crystal & system & functional & remark & number of free electrons per dopant \\
\hline
4H-SiC (P63mc) with As on 1.56% of the C sites (7.6×10²⁰ cm⁻³) & periodic array of neutral dopants, site beside 4 Si (hexagonal), at the undoped r2SCAN lattice, site symmetry 3m, no spin-orbit coupling & TASK on r2SCAN geometries & not checked against measurements; another form is close in energy, and other methods may prefer it & 1 \\
3C-SiC (F-43m) with Sb on 0.926% of the C sites (4.5×10²⁰ cm⁻³) & periodic array of neutral dopants, at the undoped r2SCAN lattice, no spin-orbit coupling & r2SCAN meta-GGA & not checked against measurements & 1 \\